HSE06 on r²SCAN geometries gives an In atom (bonded to 6 O; 2.63 Å from the defect) at interstitial H (charge +1; as a hydroxyl; nearest metals Ga at 2.4 Å, In at 2.5 Å, Ga at 2.5 Å, In at 2.5 Å and In at 2.6 Å) in amorphous In-Ga-O with In:Ga = 3:1 (remark: such values missed their lab check, which had only other elements; a learned potential made the glass; the structure isn't a minimum in HSE06) a quadrupole coupling constant C_Q of ¹¹⁵In of 284 MHz.
LAK on r²SCAN geometries gives an In atom (bonded to 6 O; to 5 O without the defect; 2.80 Å from the defect) at interstitial H (charge -1; as a hydroxyl; nearest metals In at 2.7 Å, In at 2.8 Å, In at 2.9 Å, In at 3.0 Å and Zn at 3.1 Å) in amorphous In-Ga-Zn oxide (In:Ga:Zn = 3:1:1) (remark: such values missed their lab check, which had only other elements; a learned potential made the glass; metals trap two of the electrons, and in HSE06 such forms are almost never as stable as charge +1; includes a lasting rearrangement of the glass; the sign means little, as η is near 1) a quadrupole coupling constant C_Q of ¹¹⁵In of 168 MHz.
LAK on r²SCAN geometries predicts that an In atom (with a share of the trapped electrons; neighbours O at 2.14, 2.21, 2.25 and 2.40 Å; nearest metal Ga at 2.89 Å; 1.68 Å from the defect) at an O vacancy (charge 0; the missing O was bonded to 2 In and 1 Ga; nearest metals Ga at 1.6 Å, In at 1.7 Å, In at 2.2 Å, Zn at 3.8 Å and In at 3.9 Å) in amorphous phase of In-Ga-Zn-O with 2:1:1 cation stoichiometry (remark: such values missed their lab check, which had only other elements; a learned potential made the glass) has a quadrupole coupling constant C_Q of ¹¹⁵In of -299 MHz and an asymmetry ηQ of the quadrupole coupling tensor of 0.07.
HSE06 on r²SCAN geometries gives an In atom (bonded to 6 O at 2.08 to 2.62 Å) in amorphous InGaZnO4 (cooled at 270 K/ps) (defect-free, quenched sample 2) (remark: such values missed their lab check, which had only other elements; a learned potential made the glass) a quadrupole coupling constant C_Q of ¹¹⁵In of -286 MHz.
HSE06 on r²SCAN geometries gives an In atom (bonded to 6 O; to 5 O without the defect; 3.32 Å from the defect) at interstitial H (charge +1; as a hydroxyl; nearest metals Zn at 2.3 Å, In at 2.6 Å, Ga at 2.7 Å, In at 2.7 Å and In at 2.9 Å) in amorphous phase of In-Ga-Zn-O with 4:1:1 cation stoichiometry (remark: such values missed their lab check, which had only other elements; a learned potential made the glass; includes a lasting rearrangement of the glass) a quadrupole coupling constant C_Q of ¹¹⁵In of 275 MHz.
HSE06 on r²SCAN geometries predicts that an In atom (bonded to 5 O; 3.40 Å from the defect) at an O vacancy (charge 0; the missing O was bonded to 3 In; nearest metals In at 1.8 Å, In at 1.8 Å, In at 2.5 Å, In at 3.4 Å and In at 3.7 Å) in non-crystalline In2O3 (remark: such values missed their lab check, which had only other elements; a learned potential made the glass) has a quadrupole coupling constant C_Q of ¹¹⁵In of -276 MHz.
LAK on r²SCAN geometries predicts that an In atom (bonded to 5 O; 2.90 Å from the defect) at interstitial H (charge +1; as a hydroxyl; nearest metals Zn at 2.5 Å, Ga at 2.5 Å, In at 2.6 Å, In at 2.8 Å and In at 2.9 Å) in amorphous phase of In-Ga-Zn-O with 3:1:2 cation stoichiometry (remark: such values missed their lab check, which had only other elements; a learned potential made the glass) has a quadrupole coupling constant C_Q of ¹¹⁵In of -311 MHz.
r²SCAN with semicore states predicts that an In atom (bonded to 5 O at 2.08 to 2.22 Å) in amorphous phase of In-Ga-Zn-O with 5:1:6 cation stoichiometry (defect-free, quenched sample 1) (remark: such values missed their lab check, which had only other elements; a learned potential made the glass) has a quadrupole coupling constant C_Q of ¹¹⁵In of 238 MHz.
r2SCAN gives an In atom (bonded to 6 O at 2.11 to 2.54 Å) in amorphous In-Zn oxide (In:Zn = 1:1) (defect-free, quenched sample 1) (remark: such values missed their lab check, which had only other elements; a learned potential made the glass) a quadrupole coupling constant C_Q of ¹¹⁵In of 250 MHz and an asymmetry ηQ of the quadrupole coupling tensor of 0.81.
r²SCAN with semicore states gives an In atom (bonded to 5 O at 2.08 to 2.21 Å) in amorphous In-Zn-O with In:Zn = 1:3 (defect-free, quenched sample 3) (remark: such values missed their lab check, which had only other elements; a learned potential made the glass; the sign means little, as η is near 1) a quadrupole coupling constant C_Q of ¹¹⁵In of 178 MHz.
LAK on r²SCAN geometries gives an In atom (bonded to 5 O at 2.07 to 2.25 Å) in amorphous phase of In-Ga-Zn-O with 4:2:3 cation stoichiometry (defect-free, quenched sample 4) (remark: such values missed their lab check, which had only other elements; a learned potential made the glass; the sign means little, as η is near 1) a quadrupole coupling constant C_Q of ¹¹⁵In of -103 MHz.
LAK on r²SCAN geometries predicts that an In atom (bonded to 6 O; 3.90 Å from the defect) at interstitial H (charge -1; as H on metal; nearest metals Zn at 1.7 Å, In at 2.0 Å, In at 3.0 Å, Zn at 3.1 Å and In at 3.5 Å) in amorphous phase of In-Ga-Zn-O with 5:1:3 cation stoichiometry (remark: such values missed their lab check, which had only other elements; a learned potential made the glass; usually not the lowest form at this charge) has a quadrupole coupling constant C_Q of ¹¹⁵In of -102 MHz.